Calculated properties

| Formula | Space group | System | Method | Remark | Result |
|---|---|---|---|---|---|
| hexagonal Ru | P63/mmc | free-standing 0.64 nm thick (0001) film, slab of 3 atomic layers, ordered F adlayer (7.9 atoms/nm²) on the top surface | PBEsol on rescaled r²SCAN geometries | this method missed its lab check on elements' work functions | (Φ_top + Φ_bottom)/2 5.84 eV |
| SiH2Cl2(ads) → SiHCl2(ads) + H(ads) on TiSi2(111) (C54 phase, Si termination, Cl precoverage 10.3 nm⁻²) | - | lateral cell area: 1.36 nm² | r²SCAN+rVV10//rev-vdW-DF2 | the same calculation in rev-vdW-DF2 missed its lab check on clean surfaces' barriers; the surface itself rearranges; the layer rearranges into a lower form than its reference; an adsorbed state may be short-lived; the layer has a lower arrangement that the search missed; counts from the reactant's rearranged layer; the top may be too high, as its layer is in a higher form than the reactant's; may include a further rebuilding of the surface | barrier height from the adsorbed reactant to the transition state 1.61 eV |
| splitting of chemisorbed CH3CH(CH3)NCCH2 into adsorbed CH3C(CH3)NCCH2 and a hydrogen adatom on Si-terminated CoSi2(111) | - | - | r²SCAN+rVV10//rev-vdW-DF2 | not checked against measurements | reaction energy with each species adsorbed separately 0.55 eV |
| SiO2 (nitrided) on SiC (4H polytype, polar planes) | - | Si atom (bonded to 4 C at 1.88 to 1.89 Å; 6.4 Å into the 4H-SiC from the interface at the C face (000-1) of 4H-SiC) in a stack | HSE06 ΔSCF | atoms' shifts narrowly missed their lab check; one small model of the interface; the frozen core made Si's shifts 12% too large in test molecules | Si 2p core-level shift with respect to the mean binding energy in the 4H-SiC interior 0.02 eV |
| gas-phase reaction Si2H6 + NH3 → SiH3(NH2) + SiH4 | - | - | ωB97M(2)//PBE0-D3(BJ) | not checked against measurements; the barrier from the reactants' complex may be much higher | single-step enthalpy of the transition state relative to separated reactants at 298 K 163.5 kJ/mol |
| a-SiO2 (4.1 OH/nm²) | - | reaction Ru(C6H6)(chd) → Ru(C6H6)* + chd (Ru(C6H6)(chd) = (benzene)(1,3-cyclohexadiene)ruthenium) at a full inhibitor layer of (dimethylamino)trimethylsilane (bound by SiMe3(NMe2) + H* → SiC3H9* + C2H7N; 2.8 per nm²), cell footprint 1.45 nm², gas pressure set to 10 Pa | transition-state theory on ωB97M-V//r²SCAN+rVV10 | not checked against measurements; a higher saddle may lie on the way; from a constrained structure, not a true saddle; one patch of a glass that a learned potential made; the constraint may raise the top; the slab has a lower form; the true top may be higher; with estimated vibrations | Arrhenius activation energy at 250 °C, relative to the adsorbed state 4.28 eV; log10 of the rate constant from the adsorbed state in s⁻¹ at 250 °C -28.5; log10 of the fraction of impinging molecules that react at 250 °C -40.1 |
| amorphous Si3N4 with 4.3 NH2 and 4.3 NH per nm² | - | inhibitor layer of acetic acid (bound by AcOH + NH2* → C2H3O2* + NH3), 1.16 nm² cell | optB88-vdW//r²SCAN+rVV10 | r2SCAN+rVV10 missed its lab check on layers' densities and losses; one patch of a glass that a learned potential made; the slab has a lower form | ΔE per molecule added, θ = 0 → 0.9 nm⁻² -0.79 eV; ΔE per molecule added, θ = 0.9 → 1.7 nm⁻² -0.63 eV; ΔE per molecule added, θ = 1.7 → 2.6 nm⁻² -0.54 eV; ΔE per molecule added, θ = 2.6 → 3.4 nm⁻² -0.57 eV; ΔE per molecule added, θ = 3.4 → 4.3 nm⁻² -0.48 eV |
| single Co adatom on clean tetragonal W2N(001) (β-Mo2N structure) | - | - | transition-state theory on RPBE with rev-vdW-DF2's prefactor | the same calculation in r2SCAN+rVV10 missed its lab check on barriers; the adatom is metastable, as it's lower once it enters or rearranges the surface; the surface is metastable, as it has a lower form | rate constant k_hop(25 °C) per path, easiest direction 0.00053 s⁻¹; rate constant k_hop(100 °C) per path, easiest direction 0.81 s⁻¹; rate constant k_hop(250 °C) per path, easiest direction 3400 s⁻¹; rate constant k_hop(400 °C) per path, easiest direction 350000 s⁻¹ |
| reaction MoCl2(OH)(g) → MoCl2(g) + OH(g) | - | - | PBE0-D3(BJ)//ωB97X-D3(BJ) | not checked against measurements | bond dissociation energy (BDE) at 0 K 4.18 eV |
| a 4-atom Pt cluster on bare α-Al2O3(0001) | - | lowest form found, unreacted with the surface | HSE06+D3(BJ)//r²SCAN+rVV10 | the same calculation in r2SCAN+rVV10 missed its lab check; the flat form isn't level | cluster binding energy per atom vs. separated adatoms on the surface (positive = bound) 1.49 eV; per-atom atomization energy of the supported cluster, to free atoms and the bare surface 3.73 eV; dissociation energy into adsorbed 2-atom and 2-atom clusters 2.96 eV |
| additional O atom in a-Ta2N | - | mean across supercells | r²SCAN on a learned potential's geometries | a learned potential made the glass; too high, as those sites weren't relaxed in DFT | median energy of its other sites above the most stable 1.87 eV |
| tantalum at the (110) twist boundary (Σ3) of bcc molybdenum | - | Mo-site substitution, solute areal density 4.75 nm⁻² | LAK + Landauer transport | the same calculation in r2SCAN missed its lab check on pure metals' clean boundaries; the solute hardly binds there; the solute's site lies off the boundary plane; may not be converged | increase in resistance-area product over the clean boundary 0.118 fΩ m²; resistance-area product 0.910 fΩ m²; electron reflection coefficient R (mean) 50.3 %; Landauer conductance divided by cross-sectional area 0.5528 ×10¹⁵ S/m² |
| oxidation of Ge(SiH3)2(OH)-GeH3 (a cluster analogue of SiGe) at its Ge-Ge linkage by H2O2 in aqueous media | - | 3 additional explicit water molecules, 1 M etchant, single-step oxidation | B3LYP-D4/C-PCM | this method missed its lab check; B3LYP-D4 and ωB97M-V disagree, so the saddle may be misplaced; ωB97M-V's barriers for Ge and SiGe are far above those from measured etch rates | ΔG at 25 °C from the lower to the upper of the two points defining the ωB97M-V barrier 128.2 kJ/mol |
| gaseous SnHEt3 | - | name: triethylhydridotin | binary-encounter-Bethe (BEB) theory on Hartree-Fock orbitals with an ωB97M-V threshold | not checked against measurements | peak total electron-impact ionisation cross-section 21.4 Å²; electron energy at the ionization cross section maximum 70 eV |
| c-In2O3 | - | sodium dopant on an indium site, charge -1, spin 1/2, on the In site with 6 O at a mean 2.18 Å, about C1 symmetry, nucleus: Na with 6 O at 2.29 to 2.48 Å, part of the defect, 2.48 Å from the atom with the most spin | r²SCAN on HSE06 geometries | this charge is never the stable one | ²³Na nuclear quadrupole coupling constant 2.89 MHz; net spin within the atom's Voronoi cell 0.000 electrons |
| gas-phase dissociative electron attachment e⁻ + YH(NHMe)2 → YH(NHMe)⁻ + NHMe | - | - | ωB97M-V//ωB97X-D3(BJ) | not checked against measurements | reaction threshold energy from thermochemistry at 0 K 3.20 eV |
| the gas-phase dissociative ionization e⁻ + BBr3 → BBr2 + Br⁺ + 2 e⁻ | - | - | ωB97M-V//ωB97X-D3(BJ) | not checked against measurements | reaction threshold energy from thermochemistry at 0 K 15.96 eV |
| elementary step SiI4* → SiI3* + I* on the Si-terminated (210) surface of TiSi (cell with b < c < a) | - | - | harmonic transition-state theory on RPBE//rev-vdW-DF2 | an adsorbate has partly split; it probably has a faster way to split | log10 of the forward rate constant in s⁻¹ at 200 °C 11.5; log10 of the forward rate constant in s⁻¹ at 300 °C 11.7; log10 of the forward rate constant in s⁻¹ at 400 °C 11.7; log10 of the reverse rate coefficient in s⁻¹ per surface site at 300 °C, for unit coverages of the reacting species 7.0 |
| inverse spinel Zn2SnO4 | P4122 | chlorine interstitial | HSE06 | - | d_min(Cl–O), q = +1 1.67 Å; d_min(Cl–Zn), q = -1 2.24 Å |
| thermal ALD of RhAl on Al/Rh-terminated RhAl(110) from RhH(PF3)4, then AlH3(N(CH3)3) | - | doses: 10 Pa for 2 s then 100 Pa for 10 s, with 5 s purges | a mean-field microkinetic model on optB88-vdW//rev-vdW-DF2 (worse than guessing on published processes) | this model missed its lab check; growth from the precursor alone may be false; saturation is unsure, as dense layers rebuild the surface; the cycles deposit an excess of the co-reactant's metal, with solid C favoured; the co-reactant alone keeps depositing its own metal | net number of Al atoms deposited per unit area per cycle at 300 °C 3.9e+06 atoms/nm²; net number of Rh atoms deposited per unit area per cycle at 300 °C 0.034 atoms/nm² |
| Si dangling bond (backed by two Si and one O) with Sb in place of the Si near the interface of HfO2 on Si(001) | - | interface 1 (HfO2 on the upper Si(001) face), 0.5 Å into the Si | r2SCAN | one site in one model; one charge is only metastable; the same calculation in HSE06 missed its lab check | 0/-1 CTL with respect to the VBM of Si 0.86 eV; 0/-2 CTL with respect to the VBM of Si 0.87 eV; -1/-2 CTL with respect to the VBM of Si 0.88 eV |
| amorphous In-Ga-Zn oxide (In:Ga:Zn = 1:1:4) | - | O atom (bonded to 1 Ga and 3 Zn at 1.87 to 2.04 Å), defect-free, quenched sample 1 | r2SCAN | such values missed their lab check; a learned potential made the glass; the sign means little, as η is near 1 | nuclear quadrupole coupling constant C_Q of ¹⁷O 1.61 MHz; quadrupolar asymmetry 0.90 |
| HexSH adsorbed on bare monoclinic WO3(001) | - | coverage 0.92 per nm², intact | r²SCAN+rVV10 | not checked against measurements | adsorption energy, negative when adsorption is favourable -1.44 eV |
| solid Fe(PH3)(CO)4 | - | molecular crystal, space group Cc, 2 formula units per primitive cell | rev-vdW-DF2 | - | dens. 1.874 g/cc; unique-axis length 6.881 Å; wavenumber of the softest optical mode at Γ 48 cm⁻¹ |